With r2SCAN, we obtain for a (010) slab of MnCo3O8 (Cmmm, #65) a work function Φ of 7.15 eV. With r2SCAN+rVV10, we obtain for a (110) slab of Cr3N2 (I4/mmm, #139) a work function Φ of 3.72 eV. With r2SCAN, we obtain for a (113) slab of Co2YLuC2 (P42/mcm, #132) a work function Φ of 3.45 eV. Calculations on the (130) surface of Mo3Ni2Si3 (Cmcm) (no spin) with r2SCAN yield a work function Φ of 4.72 eV. Calculations on the (11-1) surface of TiNb5C4 (C2/m) with r2SCAN yield a work function Φ of 3.34 eV. Calculations on the (11-20) surface of Fe6NiIr3 (R3m) with r2SCAN yield a work function Φ of 4.91 eV. Calculations on a (11-20) slab of GaRhMn (P3m1, #156) with r2SCAN yield a work function Φ of 4.56 eV. Calculations on a (10-10) slab of AgMoAsS (P63mc, #186) with r2SCAN yield a work function Φ of 4.57 eV. With r2SCAN, we obtain for a (100) slab of D03 GaFe3 a work function Φ of 4.19 eV. Calculations on a (001) slab of W3Al2N6 (Cmcm, #63) with r2SCAN yield a work function Φ of 4.09 eV. With r2SCAN, we obtain for the (21-30) surface of NbMn2 (P63/mmc) a work function Φ of 3.97 eV. Calculations on the (101) surface of HfFeGaH (P4/nmm) with PBEsol yield a work function Φ of 4.29 eV. With r2SCAN, we obtain for a (10-1) slab of Ta2Se3 (P21/m, #11) a work function Φ of 4.56 eV. With r2SCAN+rVV10, we obtain for a (170) slab of GaInGe2Te (C2221, #20) a work function Φ of 4.34 eV. With r2SCAN, we obtain for the (100) surface of VPdSi (Pnma) a work function Φ of 3.89 eV. With r2SCAN, we obtain for a (110) slab of Fe6W2C (Pmmm, #47) a work function Φ of 4.90 eV.